When a freestanding rutile-type TiO2 (P42/mnm) nanosheet with (101) faces and a thickness of 6 cation layers (+2% equibiaxial strain, adsorbate-free) is calculated with r2SCAN+rVV10 (remark: not checked against measurements), the surface energy per unit area (mean of both faces, relative to the equally strained crystal) is 1.4 J/m² and the abs. face-to-face vacuum-level offset is 0.01 eV.
When the (0001) surface of Ti (space group P63/mmc) (unreconstructed) is calculated with r2SCAN+rVV10 on rescaled PBEsol geometries (remark: not checked against measurements), the surface energy per unit area is 2.4 J/m². In the lab, Ti (phase not stated) shows a mean surface energy of 1.7 J/m² (high temperature, printed temperature unit doubtful).
When the (011) facet of HfSi (hafnium monosilicide) (space group Pnma, No. 62) (outer planes as cut: Hf2/Hf2/Si2/Si2 at depths of 0.0/0.8/1.6/2.2 Å, axes: 6.9 × 3.8 × 5.2 Å) is calculated with rev-vdW-DF2 (remark: not checked against measurements), the surface energy per unit area (at mid-range chemical potentials) is 3.0 J/m², the surface energy per unit area (Si-poor limit) is 2.7 J/m² and the surface energy per unit area (Si-rich limit) is 3.2 J/m².
When a free-standing (100) film of 4 cation layers cut from body-centred tetragonal (P42/mnm) GaN (orientation given in the axes of a 5.5 × 5.5 × 3.2 Å cell, both faces clean) is calculated with LDA on r2SCAN+rVV10 geometries (remark: not checked against measurements), the surface energy per unit area (mean of both faces) is 1.3 J/m², the total energy with respect to the bulk wurtzite structure (space group P63mc) is 484.9 meV per cation, the energy of the crystal that it was cut from relative to the bulk wurtzite (P63mc) phase is 124.9 meV per cation and the abs. face-to-face vacuum-level offset is 0.00 eV.